Simulation summary

| compound | space group | case | functional | remark | E − E(FM start) [meV per Co atom] |
|---|---|---|---|---|---|
| KCoBr3 | No. 194 | AFM, alternating (0001) planes | PBEsol+SOC | doubtful: it includes the strain energy of another functional's geometry | 74.49 |
| LaCoPtSi2 | P4/nmm | spins alternating (100) planes | DFT (PBEsol) | - | 20.14 |
| Co6Sn5Al | Cmmm | spins alternating (001) planes | r2SCAN+rVV10 | doubtful: it includes the strain energy of another functional's geometry | 67.35 |
| Co3Al2Si | No. 123 | AFM, alternating (100) planes | mBEEF | doubtful: it includes the strain energy of another functional's geometry | 26.80 |
| Co3Pd | No. 194 | non-spin-polarized | DFT-LDA | doubtful: it includes the strain energy of another functional's geometry | 246.1 |
| RbCoBiCl6 | No. 149 | AFM, alternating (0001) planes | r2SCAN meta-GGA | doubtful | 0.16 |
| Hf2Co6C | No. 225 | non-spin-polarized | DFT-LDA | doubtful: it includes the strain energy of another functional's geometry | 3.75 |
| NbCo4B2 | No. 65 | non-spin-polarized | HSE06 hybrid DFT | doubtful: it includes the strain energy of another functional's geometry | 536.1 |
| Sc3HfCo4 | No. 47 | AFM, alternating (100) planes | GAM | doubtful: it includes the strain energy of another functional's geometry | 27.24 |
| CoAu2SnIn | P3m1 | no spin | RPA@PBEsol | doubtful: it includes the strain energy of another functional's geometry | 3.43 |
| ScCoC | P42/mmc | spins alternating (110) planes | DFT-LDA | doubtful: it includes the strain energy of another functional's geometry | 8.32 |
| Hf2CoIn | No. 123 | non-spin-polarized | r2SCAN meta-GGA | doubtful: it includes the strain energy of another functional's geometry | 265.5 |
| Co3N | No. 182 | AFM, alternating (0001) planes | PBEsol+SOC | doubtful: it includes the strain energy of another functional's geometry | 31.10 |
| Nb2Co3Zn2 | No. 166 | AFM, alternating (10-10) planes | HISS | doubtful: it includes the strain energy of another functional's geometry | -224.4 |
| Ta3WCo8 | No. 160 | non-spin-polarized | optB86b-vdW | doubtful: it includes the strain energy of another functional's geometry | 0.22 |
| Ca2CoWO6 | No. 14 | AFM, alternating (001) planes | SOGGA | doubtful: it includes the strain energy of another functional's geometry | 23.54 |
| CoPd4 | No. 87 | non-spin-polarized | r2SCAN meta-GGA | doubtful: it includes the strain energy of another functional's geometry | 1155 |
| Sc3Co2Zn | P4/mmm | no spin | AM05 | doubtful: it includes the strain energy of another functional's geometry | 1.77 |
| Co7Al2 | No. 164 | non-spin-polarized | r2SCAN-L | doubtful: it includes the strain energy of another functional's geometry | 335.7 |
| CoSnF6 | No. 87 | non-spin-polarized | vdW-DF-cx | doubtful: it includes the strain energy of another functional's geometry | 776.1 |
| WCo2 | Fd-3m | no spin | AM05 | doubtful: it includes the strain energy of another functional's geometry | -0.03 |
| Co6N | P-31m | no spin | RPA@PBEsol | doubtful: it includes the strain energy of another functional's geometry | 215.2 |
| Co3Ge | Cmcm | no spin | RPA@PBEsol | doubtful: it includes the strain energy of another functional's geometry | 143.6 |
| Sc5Co4Sb | No. 123 | AFM, alternating (110) planes | HSE06 hybrid DFT | doubtful: it includes the strain energy of another functional's geometry | 167.4 |